Calculated properties

formula & space group & system & functional & surface energy σ [J m-2] \\
\hline
Co3Ga2Ge2(011) surface & Immm & Ga-terminated, with Co beneath & r2SCAN meta-GGA & 1.31 \\